Simulation summary

With r²SCAN, we obtain for ZrCuNaSe3 (Pnma) a number of 3d electrons per copper atom in filled states of 9.7, a Cu 3d-band center vs. VBM (occupied states) of -2.49 eV, a number of 4d electrons per zirconium atom in filled states of 2.7, a number of 4p electrons per selenium atom in filled states of 4.8 and a Se 4p-band center vs. VBM (occupied states) of -3.14 eV. Calculations on Ac2CuPdO6 (P21/c) with r2SCAN+U yield a number of 3d electrons per copper atom in filled states of 9.1, a Cu 3d-band center vs. VBM (occupied states) of -3.68 eV, a number of 4d electrons per palladium atom in filled states of 7.9, a Pd 4d-band center vs. VBM (occupied states) of -3.52 eV, a number of 6d electrons per actinium atom in filled states of 1.1 and an Ac 6d-band center vs. VBM (occupied states) of -2.78 eV. With r²SCAN, we obtain for ordered TiFeRhIn0.5Ga0.5 (P-4m2) a number of 3d electrons per titanium atom in filled states of 2.8, an occupied Ti 3d band center relative to the Fermi level of -2.09 eV, a number of 3d electrons per iron atom in filled states of 6.8, an occupied Fe 3d band center relative to the Fermi level of -2.32 eV, a number of 4d electrons per rhodium atom in filled states of 8.3 and an occupied Rh 4d band center relative to the Fermi level of -3.03 eV. With r²SCAN, we obtain for Heusler SnNi2U a number of 5s electrons per tin atom in filled states of 1.2, an occupied Sn 5s band center relative to the Fermi level of -8.05 eV, a number of 5p electrons per tin atom in filled states of 2.7 and an occupied Sn 5p band center relative to the Fermi level of -3.22 eV.